Formula, Space group, Case, Method, Result
Ge3Si3N8, P-6, "carbon at the nitrogen position (next to 3 Si), with 12.5% carbon", DFT (LDA), calculated ε(lowest unoccupied) − ε(highest occupied) 0.000 eV
Au2PtIr, P-6m2, "(11-20) facet, d_slab = 4.1 Å", DFT (LDA), surface energy σ 2.0 J/m²
ZnPt3SO5, Pm, -, DFT-PBE, mean atomic volume 13 A^3/atom
GaAl3Te2SeS, -, freestanding sheet, DFT-PBEsol, ΔHf -0.4 eV/atom